Calculated properties

| Compound | Symmetry | System | Method | Result |
|---|---|---|---|---|
| ZnHg2SSe2 | P3m1 | at 6 GPa | DFT (r2SCAN) | D(E) averaged from about 0.2 eV below to about 0.2 eV above E_F 0.382 states/eV per atom |
| hexagonal CW | - | biaxially strained by -1.5% in the (11-20) plane | DFT (PBEsol) | D(E) averaged from about 0.2 eV below to about 0.2 eV above E_F 0.150 states/eV per atom; Fermi-surface average of v_F 5.494 10⁵ m/s; energy difference ΔE with respect to the unstrained lattice 13.62 meV per atom; mean in-plane stress (negative in compression) -13.87 GPa |